DFT results

- hydrogen-passivated Si₀.₅Ge₀.₅(100)-(2×1) surface with a single H on every dimer atom, reaction Ge-H* + Ge2H6 → Ge-GeH3* + GeH4, slab cell with a surface area of 1.22 nm²: r2SCAN+rVV10 (remark: one random arrangement of the alloy) length of the new Ge-Ge bond in the product 2.42 Å
- clean Ge(001)-2×1 with −1.5% in-plane biaxial strain, reaction GeH4(g) → GeH3* + H* (dissociative adsorption) at the two atoms of one dimer (bare Ge and bare Ge), lateral cell area of 2.48 nm²: r2SCAN+rVV10 d(Ge-Ge) of the new bond, product 2.41 angstrom, H-Ge bond length of the newly formed bond in the product 1.54 angstrom